First-principles data

r2SCAN predicts that Mg₂In₆Sn (C2/m) has a CIELAB lightness of 94, a CIELAB a* of 0.00, a CIELAB b* of 0.00 and a chroma C* of 0.00.

r2SCAN gives Pd₂Au₂In₃ (Cmmm) a CIELAB lightness of 85, a CIELAB a* of 1, a CIELAB b* of 12 and a chroma C* of 12.

r2SCAN predicts that Sc2WC3 (Pbam) has a CIELAB lightness of 70, a CIELAB a* of 5, a CIELAB b* of 3 and a chroma C* of 6.

r2SCAN predicts that CaMg4Au5 (P4/mmm) has a CIELAB lightness of 91, a CIELAB a* of 0.00, a CIELAB b* of -2 and a chroma C* of 2.

r2SCAN predicts that LuTl3 (Pm-3m) has a CIELAB lightness of 89, a CIELAB a* of 1, a CIELAB b* of 7 and a chroma C* of 7.

r2SCAN gives Ca₃NiPt₈ (R3̄m) a CIELAB lightness of 83, a CIELAB a* of -1, a CIELAB b* of 8 and a chroma C* of 8.

r2SCAN predicts that VCoRu2 (P4/mmm) has a CIELAB lightness of 88, a CIELAB a* of -1, a CIELAB b* of 3 and a chroma C* of 3.

r2SCAN gives SmZn (Pm-3m) a CIELAB lightness of 78, a CIELAB a* of 1, a CIELAB b* of 1 and a chroma C* of 2.